DFT results

Formula	Space group	System	Functional	Remark	Result
amorphous Ga2O3	-	O atom (bonded to 3 Ga; 3.48 Å from the defect) at interstitial H (charge -1; as H on metal; nearest metals Ga at 1.5 Å, Ga at 2.2 Å, Ga at 2.7 Å, Ga at 2.8 Å and Ga at 2.9 Å)	r²SCAN	not checked against measurements; a learned potential made the glass; usually not the lowest form at this charge; without the cell's charged background, about 0.2 eV higher per unit of positive charge; with the core hole its sign may differ	initial-state O 1s binding-energy shift (relative to its element's mean in the defect-free film) -0.33 eV; initial-state O 1s binding-energy shift (relative to the same atom without the defect) -0.31 eV
a 4-atom Sb cluster on Ru(0001), with a quarter layer of O in hcp hollows (2×2)	-	unreacted with the surface	PBEsol	the same calculation in r2SCAN+rVV10 missed its lab check	energy of the heaped or upright form less the flat-lying form 1.76 eV
zinc-blende GaAs	F-43m	N on As's site next to a vacancy of As, net spin 0 μB at charge +3 and 1 μB at charge +2	r²SCAN	one charge is never the lowest (negative U); one charge would lose its carrier to a band; such values missed their lab check	relaxation energy (charge +3, from the geometry of charge +2) 0.43 eV; Huang Rhys factor (charge +3, from the geometry of charge +2) 34; effective phonon energy (charge +3, along the +3/+2 configuration coordinate) 12 meV; relaxation energy (charge +2, from the geometry of charge +3) 0.32 eV; Huang Rhys factor (charge +2, from the geometry of charge +3) 28; effective phonon energy (charge +2, along the +3/+2 configuration coordinate) 11 meV
amorphous multicomponent oxide with In, Ga and Zn cations in a mole ratio of 5:1:3	-	O atom (bonded to 3 In and 1 Zn; 3.43 Å from the defect) at two interstitial H from a split H2 (charge 0; as one H on metal and a hydroxyl; the metals nearest to either H are Zn at 1.7 Å, Zn at 2.0 Å, In at 2.5 Å, In at 2.6 Å and In at 2.6 Å)	r²SCAN	not checked against measurements; a learned potential made the glass; with the core hole its sign may differ	initial-state O 1s binding-energy shift (relative to its element's mean in the defect-free film) 0.29 eV; initial-state O 1s binding-energy shift (relative to the same atom without the defect) -0.01 eV